1. clean NiSi(010) surface (indexed in Pnma with b as the shortest axis), Cl atom (bonded to Si of the surface) of reacted SiH2Cl2 (split into ClH2Si (on Ni and Si) and Cl (on Si)), surface coverage 0.89 nm⁻²: PBEsol ΔSCF on r2SCAN+rVV10 geometries (remark: its lab check passed, but had no case like this; the thin slab distorts; the surface is metastable, as it has a lower form; other products may be lower) core-level Cl 2p3/2 binding energy (from the Fermi level, calibrated to one measured line) 198.78 eV
2. molybdenum in Im-3m, No. 229, suspended (100)-oriented film, 1.1 nm in thickness,, slab of 7 atomic layers, ordered F adlayer (10.1 atoms/nm²) on the top surface, 300 K, transport along [001]: RPBE on rescaled r2SCAN geometries (remark: not checked against measurements; for the clean film: functionals differ widely on its moments) ratio to the clean film's ballistic conductance (along the same crystal direction) 0.886
3. nickel disilicide(5 5 3) slab, fluorite structure, unreconstructed, terrace ending in a whole Si-Ni-Si layer, vicinal to (111), third lowest-energy edge termination in PBEsol at midway chemical potentials, whose least coordinated atom is Si with 4 neighbours, with 1 more Si atom per period than the crystal and its terraces would have: r2SCAN+rVV10 on rescaled PBEsol geometries (remark: not checked against measurements) surface energy (chemical potentials midway between the pure elements' limits) 1.60 J/m2
4. amorphous In-Ga-Zn oxide (In:Ga:Zn = 4:1:1), O atom (bonded to 2 In and 1 Ga; to 3 In and 1 Ga without the defect; 3.33 Å from the defect) at an O vacancy holding one H (charge -1; as H on metal; the missing O was bonded to 3 In and 1 Ga; nearest metals In at 1.6 Å, In at 1.7 Å, In at 2.5 Å, In at 3.3 Å and In at 3.4 Å): HSE06 on r2SCAN geometries (remark: such values missed their lab check; a learned potential made the glass; it may ionize in a larger cell; metals trap two of the electrons, and in HSE06 such forms are almost never as stable as charge +1) quadrupole coupling C_Q of ¹⁷O -2.99 MHz
5. interstitial oxygen near the interface between amorphous SiO<sub>2</sub> and the underlying amorphous InGaZnO<sub>4</sub>, interface #2, 6.2 Å into a-InGaZnO<sub>4</sub>, bonds: In ×1, O ×1, Zn ×1 for charge +2 and Ga ×2, In ×1, Zn ×1 for charge -2: TASK (remark: one site in one model; the glass itself may hold the carrier; includes a wider rearrangement of the stack; the defect moves or rebonds away from this site; not converged with the cell's size; its depth differs with its charge; the same calculation in HSE06 missed its lab check) transition level above valence band of amorphous InGaZnO4 (0/-2) 0.92 eV
6. α-cristobalite SiO2(101) with 4.9 single silanols per nm², O atom (in C3H11HfO6Ti; bonded to C, Ti and Hf) of the adsorbed product of the step Hf-O-H* + Ti(OMe)4 → Hf-O-Ti(OMe)3* + MeOH (earlier: HfCl4 binds at O-H and loses Cl as HCl, then H2O replaces the grafted group's Cl with OH, releasing HCl (three times)), coverage 0.61 per nm²: r2SCAN on r2SCAN+rVV10 geometries (remark: the product may have lower forms) Bader charge of O (ground state) -1.22 e, Bader charge of O (with the core hole, counting its charge) -0.73 e, adsorbate's gain of Bader electrons with the core hole (which overstates the charge transfer) 0.12
7. SiO2 on relaxed Si0.5Ge0.5(001), Si atom (bonded to 4 O at 1.61 to 1.63 Å; 5.7 Å into the amorphous SiO2 from the interface) in a stack: r2SCAN ΔSCF on HSE06 geometries (remark: atoms' shifts narrowly missed their lab check; one small model of the interface; the alloy is an ordered stand-in; the frozen core made Si's shifts 12% too large in test molecules; includes this model's interface dipole) core-level Si 2p binding-energy shift (relative to the mean line inside the Si0.5Ge0.5) 4.49 eV
8. WCl<sub>5</sub>/monoclinic ZrO<sub>2</sub>(-111) adsorption system, bare surface, coverage 0.75 per nm², reacted: split into WCl4 (on O and Zr) and Cl (on Zr), 1 W-Cl bond opened: ωB97M-V//r2SCAN+rVV10 (remark: not checked against measurements; other products may be lower) reactive adsorption energy from the gas (negative if exothermic) -4.32 eV
9. the reaction CCCO* → C2* + CO* on Rh(211): optB88-vdW//rev-vdW-DF2 (remark: not checked against measurements) reaction energy (each species adsorbed separately) -0.75 eV
10. HZO in Pc, No. 7, Cu<sub>Hf</sub>, polar orthorhombic phase, Hf and Zr in alternate (001) planes, charge 0, spin 3/2, about C1 symmetry, nucleus: Cu with 6 O at 1.96 to 2.17 Å, part of the defect and with the most spin: PBEsol on HSE06 geometries (remark: not checked against measurements; a lower, rearranged state exists) quadrupole coupling eQVzz/h of ⁶³Cu -3.20 MHz
11. gaseous Mn(OH), name: hydroxomanganese: ωB97M-V//ωB97X-D3(BJ) ground-state spin multiplicity 7
12. zinc oxide, N<sub>O</sub>–V<sub>O</sub>, charge 0, spin 1/2, about Cs symmetry, nucleus: O with 4 Zn at 1.94 to 1.99 Å, 1.94 Å from the atom with the most spin, mean of 2 alike, the higher in isotropic coupling's size of 2 such: r2SCAN on HSE06 geometries (remark: this charge is never the stable one; in a test radical the isotropic part was over 25% off the all-electron value) isotropic ¹⁷O hyperfine coupling a -17.3 MHz, axial ¹⁷O hyperfine coupling b (A∥ = a + 2b) -4.07 MHz
13. bare (100) face of TiN, O atom (in ClMoO2; bonded to Mo, and to Ti of the surface; one of 2 alike) of the adsorbed product of the step MoO2Cl2 → MoO2Cl* + Cl*, surface coverage 0.86 nm⁻²: RPBE ΔSCF on r2SCAN+rVV10 geometries (remark: its lab check passed, but had no case like this; the product may have lower forms) core-level O 1s binding energy (from the Fermi level, calibrated to one measured line) 530.03 eV
14. adsorbate-free Si(100) with buckled Si-Si dimers in a p(2×2) arrangement, surface Si atom (bonded to 3 Si, and to Cl of the adsorbate; 0.6 Å below the adsorbate-free surface's top heavy atom) beside intact adsorbed SiMe2Cl2, surface coverage 0.85 nm⁻²: r2SCAN ΔSCF on r2SCAN+rVV10 geometries (remark: its lab check passed, but had no case like this; at best metastable, as a reacted form is lower) core-level Si 2p3/2 binding energy (from the vacuum level of the adsorbate-free surface, calibrated to one measured line) 105.03 eV, core-level Si 2p3/2 binding-energy shift (relative to the substrate's own line) 0.78 eV, initial-state part of the Si 2p3/2 shift (relative to the substrate's own line) 0.83 eV, final-state (screening) part of the Si 2p3/2 shift (relative to the substrate's own line) -0.05 eV
15. Br atom elimination from RuBr<sub>2</sub>(CO)<sub>3</sub> upon gas-phase electron capture to leave the RuBr(CO)<sub>3</sub>⁻ anion: PBE0-D3(BJ)//ωB97X-D3(BJ) (remark: not checked against measurements) thermochemical threshold energy at 0 K -0.28 eV
16. non-crystalline Si<sub>3</sub>N<sub>4</sub> with 4.3 surface NH<sub>2</sub> and 4.3 surface NH per square nanometer, reaction [C2H3O2]* + Hf(MeCp)2Me(OMe) → Me* + [C2H3O2]Hf(MeCp)2(OMe) (Hf(MeCp)2Me(OMe) = methoxo(methyl)bis(methylcyclopentadienyl)hafnium) at a full inhibitor layer of acetic acid (bound by AcOH + NH2* → C2H3O2* + NH3; 4.3 per nm²), 1.16 nm² surface unit cell, gas-phase pressure of 10 Pa: transition-state theory on r2SCAN+rVV10 (remark: not checked against measurements; an unconfirmed saddle; its edge-sharing tetrahedra may be unusually reactive; one patch of a glass that a learned potential made; the separated products may be too high; the slab has a lower form; with estimated vibrations) log10 of the net rate per site in s⁻¹, ignoring competing reactions (150 °C) -29.8, log10 of the net rate per site in s⁻¹, ignoring competing reactions (250 °C) -25.1, log10 of the net rate per site in s⁻¹, ignoring competing reactions (350 °C) -21.9